Computed values

crystal, space group, case, method, remark, quadrupole coupling eQVzz/h of ⁸⁷Sr [MHz], net spin on the atom (in its Voronoi cell) [electrons]
tetragonal strontium titanate, I4/mcm, "vacant titanium site, charge -3, spin 1/2, about C1 symmetry, nucleus: Sr with 12 O at 2.44 to 2.97 Å, 2.44 Å from the atom with the most spin, mean of 2 alike", r2SCAN on HSE06 geometries, this charge is never the stable one; some of the distortion may be the host's own, -32.5, -0.004